Simulation summary

rhombohedral Zr₂N₂ClBr (R3m, rhombohedral) by PBE+D3(BJ) -> hole effective mass m_h* harmonically averaged over directions 0.983 m_0, polycrystalline shear modulus in the Voigt-Reuss-Hill approximation 24.64 GPa, VRH-averaged elastic modulus E 63.98 GPa, single-crystal elastic constant C11 168.5 GPa, single-crystal elastic constant C12 74.35 GPa
monoclinic Ru₂Cu₃Al₅ (C2/m, monoclinic), (1 1 0) facet, 4.0 Å film by BLYP (remark: doubtful: it includes the strain energy of another functional's geometry) -> surface energy σ 1.29 J/m^2
CsCl-type VFe, (1 1 0) facet, 12.0 Å film by r2SCAN+rVV10 (remark: doubtful) -> density of states within about 0.2 eV of the Fermi energy 0.892 states/eV per atom, spin polarization near the Fermi level 15.17 %, largest single-site spin moment (m_max) 2.001 Bohr magnetons
hexagonal Ta₂Hf₂CN₃ (P6̄m2, hexagonal), point defect Zr_Hf, 1 in 8 by DFT (PBE) -> density of states within about 0.4 eV of the Fermi energy 0.312 states/eV per atom